Calculated properties

| crystal | symmetry | system | theory | remark | result |
|---|---|---|---|---|---|
| ordered Cd0.25Zn0.75S0.5Se0.5 | #156 | at 4 GPa | DFT (PBE) | without LO-TO splitting | highest phonon wavenumber at q = 0 (without LO–TO splitting) 327 cm^-1 |
| InGa2B3As6 | #146 | at 3 GPa | DFT-LDA | - | density of electronic states g(E) within roughly 0.4 eV on either side of the Fermi level 0.206 states/eV per atom |
| CuSrF3 | #10 | - | DFT (PBE) | - | me* 0.96 m_e |
| Ge2N2O | Imm2 | +1.5% uniaxial strain along [010] | DFT (PBE) | - | largest Ge–ligand distance in the first coordination shell 1.868 angstrom; ⟨ε⊥⟩ -0.284 % |
| ZrHfSi3 | #9 | biaxially strained by -3.6% in the (001) plane, cell otherwise fixed | DFT (PBE) | - | density of electronic states g(E) within roughly 0.2 eV on either side of the Fermi level 0.463 states/eV per atom; E_strain 41.39 meV per atom; direction-averaged in-plane stress σip (positive for tension) -12.30 GPa |
| Ti2N2O | #36 | - | HSEsol | - | calculated VBM–CBM gap 3.17 eV |
| TaTiN2 | P4/mmm | +0.8% biaxial strain in the (001) plane | CHGNet 0.3.0 (machine-learned potential) | without LO-TO splitting | highest phonon wavenumber at q = 0 (without LO–TO splitting) 306 cm^-1 |
| rock-salt zirconium nitride | #225 | - | PBEsol+SOC | - | density of electronic states g(E) within roughly 0.2 eV on either side of the Fermi level 0.334 states/eV per atom; Fermi-surface average of vF 10.12 10⁵ m/s |
| Mg2SiCO6 | R32 | - | HSE06@PBE | - | calculated VBM–CBM gap 6.14 eV |
| In8N7As | #8 | ε_biax = +2% in the (100) plane | AM05 | - | density of electronic states g(E) within roughly 0.4 eV on either side of the Fermi level 0.056 states/eV per atom |
| KHgCO3F | P-6m2 | - | PET-OMat-S (machine-learned potential) | - | volume per atom 15.5 Å³ per atom |
| ordered SnS0.75Se0.25 | #44 | - | rev-vdW-DF2 | - | formation energy -0.55 eV per atom |